With transition-state theory on rev-vdW-DF2//r2SCAN+rVV10, we obtain for the reaction Ru(tmm)(CO)3 → Ru(tmm)(CO)2* + CO (Ru(tmm)(CO)3 = tricarbonyl(trimethylenemethane)ruthenium) at a full inhibitor layer of pivalic acid (bound by tBuCOOH + OH* → C5H9O2* + H2O; 0.7 per nm²) on methylated amorphous SiO₂ as a model for SiOCH, with 2.8 Si–CH₃ nm⁻² and 1.4 OH nm⁻² (1.45 nm² cell, gas at 10 Pa) (remark: not checked against measurements; a spectator ligand has slipped on or left its metal; from a constrained structure, not a true saddle; one patch of a glass that a learned potential made; the constraint may raise the top; the slab may have a lower form; the true top may be higher; with estimated vibrations) a log10 of net reaction events per site per second at 150 °C, disregarding competing reactions of -24.8, a log10 of net reaction events per site per second at 250 °C, disregarding competing reactions of -20.1 and a log10 of net reaction events per site per second at 350 °C, disregarding competing reactions of -17.0.